- sulfur diffusion along the (001) Σ5 twist boundary in fcc Cu: RPBE (remark: the same calculation in r2SCAN missed its lab check; may depend on the cell's width) E_a along [310], with any defect formation energy included 0.55 eV, E_a along [-130], with any defect formation energy included 0.55 eV, activation energy in the easiest direction minus the bulk value -0.73 eV, Q_gb − Q_v + E_seg (minimum over directions, E_seg < 0 for segregation) -1.31 eV
- C diffusion along the Σ3 (110) twist grain boundary in bcc Mo: RPBE (remark: the same calculation in r2SCAN missed its lab check) E_a along [1-12], with any defect formation energy included 1.79 eV, E_a along [1-1-1], with any defect formation energy included 1.94 eV, activation energy in the easiest direction minus the bulk value 0.54 eV, Q_gb − Q_v + E_seg (minimum over directions, E_seg < 0 for segregation) -0.62 eV
- Sb diffusion along the Σ5 (210)[001] symmetric tilt grain boundary in fcc Rh: PBEsol (remark: the same calculation in r2SCAN missed its lab check) E_a along [001], with any defect formation energy included 2.12 eV, E_a along [1-20], with any defect formation energy included 2.88 eV, activation energy in the easiest direction minus the bulk value -1.58 eV, Q_gb − Q_v + E_seg (minimum over directions, E_seg < 0 for segregation) -2.37 eV